[r²SCAN ΔSCF on r²SCAN+rVV10 geometries] Ru(0001) fully covered with fcc-site H, N atom (bonded to H, 2 C and Zr) of intact adsorbed Zr(NMe2)4, areal coverage of 0.99 per square nanometer (remark: not checked against measurements; partly dissociated, with a bond stretched by over 18%; a bond of the surface opens): N 1s BE shift (adsorbate-free surface WF added, ref. N bonded to 2 C and Zr in TDMAZ gas) = 1.36 eV, initial-state part of the N 1s shift (relative to N bonded to 2 C and Zr in gaseous Zr(NMe2)4, after adding the adsorbate-free surface's work function) = 2.58 eV, final-state (screening) part of the N 1s shift (relative to N bonded to 2 C and Zr in gaseous Zr(NMe2)4, after adding the adsorbate-free surface's work function) = -1.22 eV
[ωB97M-V/SMD//B3LYP-D4] third intermediate in the aqueous cleavage of the Ge-O bond of Ge(OH)3-OSiH3 (a cluster model of SiGe's oxide) by two HF, 3 further explicit waters, etchant at 1 mol/L, its parts already together, associative path; at this point: adduct: Ge-O WBO (bond to leaving group) = 0.63, IAO atomic charge at the Ge centre = 1.76 e, IAO atomic charge on the departing O atom = -1.00 e
[harmonic transition-state theory on optB88-vdW//rev-vdW-DF2] dissociation step CCCC(a) → 2 C2(a) on PtSi(011) with an outermost Si layer (cell edges b < a < c) (remark: the same calculation in rev-vdW-DF2 missed its lab check on barriers): log10 of the forward rate constant in s⁻¹ at 200 °C = -20.5, log10 of the forward rate constant in s⁻¹ at 300 °C = -14.7, log10 of the forward rate constant in s⁻¹ at 400 °C = -10.7, log10 of the backward rate constant in site⁻¹ s⁻¹ at 300 °C and unit coverages = 4.3
[r²SCAN-D4//ωB97X-D3(BJ)] reactant complex of the gas-phase reaction Hf(MeCp)2(CH3)2 + Si(OH)2(OSiH3)2 → Hf(OSi(OH)(OSiH3)2)(MeCp)(CH3)2 + MeCpH, singlet; second reactant: a molecular model of a geminal silanol; surface modeled: silica; MeCpH: 1-methylcyclopentadiene (remark: not checked against measurements): H − H(separated reactants) at 298 K = -29.1 kJ mol⁻¹